| Formula | Symmetry | System | Functional | Remark | Result |
|---|---|---|---|---|---|
| rutile SnO2 | - | N–N defect pair (N_{O}–N_{O}), charge 0, spin 1, about C2h symmetry, nucleus: N with 3 Sn at 2.10 to 2.11 Å, part of the defect and with the most spin, mean of 2 alike | r²SCAN on HSE06 geometries | in a test radical the isotropic part was over 25% off the all-electron value | isotropic ¹⁴N hyperfine coupling a 29.1 MHz; axial ¹⁴N hyperfine coupling b (A∥ = a + 2b) 20.7 MHz |
| gaseous HfCl3(SMe) | - | name: trichloro(methanethiolato)hafnium | binary-encounter-Bethe (BEB) theory on G0W0 levels//ωB97X-D3(BJ) | not checked against measurements | electron-impact ionization rate coefficient (Maxwellian electrons, kT = 2 eV) 4.5e-16 m³/s; electron-impact ionization rate coefficient (Maxwellian electrons, kT = 3 eV) 4.2e-15 m³/s; electron-impact ionization rate coefficient (Maxwellian electrons, kT = 5 eV) 2.9e-14 m³/s; electron-impact ionization rate coefficient (Maxwellian electrons, kT = 10 eV) 1.5e-13 m³/s |
| outward H diffusion at Ru(10-10) | - | 10.1 at./nm² of adsorbed H (7 per simulation cell), weakest-bound atom migrating from the deeper (2.15–4.3 Å) to the shallower (≤ 2.15 Å) subsurface region, most stable site in each, others as surface spectators | RPBE on rescaled rev-vdW-DF2 geometries | not checked against measurements; the saddle leads to a state with another adatom moved | overall barrier (without zero-point energy) 0.71 eV |
| Si substituting for Se in free-standing monolayer GaSe | - | - | HSE06 | a charge is only barely stable | most stable charge with Fermi level in mid gap 0.00 e; highest stable charge 1 e; lowest stable charge -1 e |
| a-SiO2/a-InGaZnO4 stack | - | O atom (bonded to 1 Zn at 1.96 Å and 2 In at 2.09 to 2.11 Å; 1.5 Å from the defect's centre; 2.3 Å into the amorphous InGaZnO4 from the interface) at a Ga vacancy with added H (charge -2; 3.0 Å into the amorphous InGaZnO4 from the interface) in a stack | HSE06 ΔSCF | atoms' shifts narrowly missed their lab check; one small model of the interface; includes a wider rearrangement of the stack | core-level O 1s binding-energy shift (relative to the same atom without the defect) -0.39 eV |
| TiO2 (amorphous) | - | one N2 molecule, in the limiting constriction of one cell, whose centre lies 1.57 Å from the nearest atom of the undistorted network, shortest contact 2.17 Å for N···O | r²SCAN+rVV10 | not checked against measurements; a learned potential made the glass; bonds of the glass change; the gas only turns or shifts at the saddle; the barrier is only a lower bound for its path; a lower path may be missing | barrier to permeation (highest point of the easiest path through the glass, relative to the free gas) 4.32 eV; barrier to diffusion (highest point of the easiest path through the glass, relative to the lowest site) 3.55 eV; zero-point correction to the barrier to permeation 0.07 eV |
| amorphous Ga-Zn-O with Ga:Zn = 2:1 | - | 11 non-hydroxyl O atoms (those within 4 Å of the defect) at interstitial H (charge +1; as a hydroxyl; nearest metals Ga at 2.4 Å, Zn at 2.5 Å, Ga at 2.5 Å, Ga at 2.6 Å and Zn at 3.3 Å) | r2SCAN | not checked against measurements; a learned potential made the glass; without the cell's charged background, about 0.2 eV higher per unit of positive charge | mean initial-state O 1s binding-energy shift (relative to the same atoms without the defect) 0.20 eV |
| Mo | #229 | N-N pair (interstitial N), supercell with 108 lattice sites | RPBE on rescaled r²SCAN geometries | not checked against measurements; the interaction reaches far, so further shells and periodic images may matter | binding energy (of the most stable configuration found, positive if they attract) 0.294 eV |
| gaseous SnHCl3 | - | name: trichlorohydridotin | binary-encounter-Bethe (BEB) theory on G0W0 levels//ωB97X-D3(BJ) | not checked against measurements | electron energy at the peak of the ionization cross section 66 eV |
| [TaO(H2SiO4)(OH)3(H2O)]²⁻(aq) | - | distorted octahedral, singlet, ligand bound by 1 O, protonated at O ×2; ligand, in any protonation state: silicate | B3LYP-D4/C-PCM with no outer waters | - | highest harmonic wavenumber 3829 cm-1 |
| free-standing GeO2(110) thin film (rutile, P42/mnm, 8 cation layers) | - | pristine surface | r²SCAN on r²SCAN+rVV10 geometries | not checked against measurements | surface energy (mean of both faces) 1.2 J/m2; energy relative to the bulk rutile (P42/mnm) phase 166.3 meV per cation; magnitude of the difference between its faces' vacuum levels 0.00 eV |
| SiO2/GaN system (polar GaN orientations) | - | Si atom (bonded to 4 O at 1.58 to 1.69 Å; 2.3 Å from the defect's centre; 2.4 Å into the amorphous SiO2 from the interface at the N face (000-1) of GaN) at interstitial H (charge +1; 3.4 Å into the amorphous SiO2 from the interface at the N face (000-1) of GaN) in a stack | PBEsol ΔSCF on HSE06 geometries | atoms' shifts narrowly missed their lab check; one small model of the interface; the frozen core made Si's shifts 12% too large in test molecules | core-level Si 2p binding-energy shift (relative to the same atom without the defect) 1.57 eV; initial-state part of the Si 2p shift (relative to the same atom without the defect) 1.57 eV; final-state (screening) part of the Si 2p shift (relative to the same atom without the defect) 0.00 eV |
| β-Si3N4 | - | Mg–Ti defect pair (Mg_{Si}–Ti_{Si}), total magnetic moment 0 μB for q = 0 and 1 μB for q = -1, metastable configuration at q = -1 | HISS | one vibration describes it poorly; from an extrapolated curve; such values missed their lab check | Huang Rhys factor (charge 0, from the geometry of charge -1) 23 |
| hafnium zirconium oxide HfZrO4 | #7 | Ta–vacancy defect pair (Ta_{Hf}–Va_{O}), polar orthorhombic phase, alternating Hf/Zr (001) layers, charge state -1, O site coordinated by 2 Hf (2.12–2.24 Å) and 2 Zr (2.15–2.26 Å) | r2SCAN | such values missed their lab check | initial-state O 1s binding-energy shift from the perfect crystal (one atom 4.1 Å from the defect's centre) -0.26 eV; initial-state O 1s binding-energy shift from the perfect crystal (one atom 4.3 Å from the defect's centre) -0.24 eV |
| a regular Si-Si bond with added H and F near the interface of Si4O5N2 on Si(001) | - | 1.0 Å into the Si from interface 1 | r2SCAN | one site in one model; one charge is only metastable; its rebonding leaves an atom further out short of a bond; the defect moves or rebonds away from this site; the same calculation in HSE06 missed its lab check | transition level above valence band of Si (+1/0) -0.80 eV |
| hydroxyl-covered (0001) face of alpha-Al2O3 with 15.3 bridged OH groups/nm² | - | band of the Al-O stretch of OH bonded to two Al (2 modes per cell) at the reacting site after the step O-H* + Si(nPr)Cl3 → O-Si(nPr)Cl2* + HCl, 1.4 nm² per periodic cell | r²SCAN+rVV10 | such values missed their lab check in r2SCAN+rVV10; the product may have lower forms; less sure, as it couples to atoms that were held | harmonic wavenumber of the band's lowest mode 683 cm-1; harmonic wavenumber of the band's highest mode 693 cm-1 |